Computed values

compound	symmetry	case	functional	remark	result
As1 B1 In1 P1	P3m1	-	revTPSS	-	average DOS within approximately ±0.4 eV of the Fermi level 0.089 states/eV per atom
Al1 Ga3 Sb4	Amm2	-	LDA	-	a-axis lattice constant 4.296 angstrom; lattice parameter b 8.593 angstrom; c-axis lattice parameter 12.15 angstrom; crystal density 5.353 g/cc; average distance from each atom to its closest neighbor 2.627 angstrom; mean Ga–neighbor distance (4 nearest neighbors) 2.628 angstrom
Ti2AlN MAX phase	-	neutral O_i, 32-atom host supercell	PBEsol	-	average DOS within approximately ±0.4 eV of the Fermi level 0.429 states/eV per atom
La3 Li3 Si4	Amm2	-	PBEsol	-	average DOS within approximately ±0.4 eV of the Fermi level 0.602 states/eV per atom
Mg2Pd3O8	P63mc	Au substituting for Pd, 1 in 6	optB88-vdW	doubtful: the moment doesn't fit the electron count, so bands are partly filled on this k-mesh	total magnetization of the cell 0.878 μ_B; maximum site-projected spin moment 0.267 μ_B
Al1 Sb2 Sc1	R3m	Zr_Sc, 1/7 substitution	HSE06	doubtful	total magnetization of the cell 1 μ_B
VAg3	Pm-3m	-	PBE	-	heat of formation 0.33 eV/atom
In2 K1 Na1 Te4	I422	-	r2SCAN	-	volume per atom 33.6 Å³/atom
In5 P3 Sb2	Cm	-	r2SCAN	-	volume per atom 29.2 Å³/atom
CuPt-ordered GaAlAs2	R3m	(11-20) surface, 8.1 Å film	HSE06@PBE	-	calculated E_g 1.74 eV
beta-indium monoselenide	-	-	PET-MAD-S 1.6+D3(BJ) (machine-learned potential)	-	volume per atom 29.4 Å³/atom
C3 N1 Nb4	Pm-3m	-	PBEsol	-	average DOS within approximately ±0.4 eV of the Fermi level 0.389 states/eV per atom; maximum zone-centre vibrational frequency of the computational cell 601.0 cm^-1
Ge4 Nb1 Si2 Ta2	-	film with its surfaces parallel to the (001) planes, approximately 13 Å thick, indexed in the unit cell of the ordered structure	PBEsol	-	average DOS within approximately ±0.2 eV of the Fermi level 0.679 states/eV per atom
alpha-zirconium monosilicide(100) surface	Pnma	7.0 Å thick layer	PBEsol	-	electron work function 2.38 eV
Hf1 N1 Zr1(100) surface	Pmn2_1	6.6 Å thick layer	PBE	-	electron work function 3.14 eV
Ag3 Br4 Cu1	P-43m	-	GFN1-xTB (tight binding)	-	conduction-band effective mass 0.60 mₑ